RPBE on rescaled rev-vdW-DF2 geometries predicts that the Ni_Rh defect 2.2 Å below the Rh(111) surface (remark: the same calculation in rev-vdW-DF2 missed its lab check on pure metals) has a substitution energy (Ni taken from ferromagnetic solid Ni, Rh returned to solid Rh) of 0.13 eV and a segregation energy (from the like site 4.3 Å deep, negative if this site is favored) of -0.12 eV.